Calculated properties

r2SCAN meta-GGA predicts that NaSr2(SO4)(SeO4)(OH) (P3121, #152) has an incompressibility of 55 GPa.
r²SCAN+D4 predicts that the (0 0 1) HoTe3 surface (P21, #4) has a surface energy γ of 0.11 J/m2.
the study of adsorption in BEEF-vdW (on RPBE's structures) gives the (0001) Pd9Ti12Se8S16 surface (R-3m, #166) (slab: large) a BEEF-vdW ensemble spread of the O* binding energy of 0.79 eV, a Bayesian error estimate for the OOH adsorption energy (BEEF-vdW) of 0.33 eV and a BEEF-vdW error estimate for the adsorption energy of O relative to that of OOH of 0.63 eV.
r²SCAN+rVV10 gives BiAs2PO6 (P-1, #2) a volume of 14.9 Å^3/atom.
r2SCAN meta-GGA gives Hf2N3 (Ia-3, #206) a volume of 12.8 Å^3/atom.
r2SCAN meta-GGA predicts that the (1 1 0) Ti3Ta2Re4Pd surface (P4/mmm, #123) has a surface energy γ of 2.99 J/m2.
r2SCAN meta-GGA gives YHf2VO8 (I-42m, #121) an E_form of -3.47 eV per atom.
r2SCAN meta-GGA gives CaHg2O2 (Cmc21, #36) an E_form of -1.51 eV per atom.
r2SCAN meta-GGA gives La6Pd16In7 (Fm-3m, #225) (remark: the magnetic order is undecided) a magnetic moment per atom of 0.04 Bohr magnetons per atom.
r2SCAN meta-GGA gives the (101) surface of LiBC (I41md) a surface energy γ of 1.16 J/m2.
r2SCAN meta-GGA gives a neutral Y-site vacancy (V_Y) in YIr3B (Pm-3m, #221) (Y-rich) an E_f of 4.42 eV.
G0W0 with spin-orbit coupling gives Y2Ge2O7 (P41212) a computed Eg of 6.70 eV.
r²SCAN+rVV10 gives AgGaP2S6 (P312, #149) a magnetic moment per atom of 0.00 Bohr magnetons per atom.
r2SCAN meta-GGA predicts that Cu3TaSe2S2 (Cmm2, #35) has a magnetic moment per atom of 0.00 Bohr magnetons per atom.
r²SCAN+rVV10 gives Al7As4PS3 (Pmc21, #26) a magnetic moment per atom of 0.00 Bohr magnetons per atom.
r²SCAN+rVV10 gives ordered MgTe0.25Se0.75 (R3m, #160) a ρ_calc of 3.45 g cm⁻³, an E_hull (compound itself excluded from the hull) of 37 meV per atom and an energy of cohesion of 3.56 eV per atom.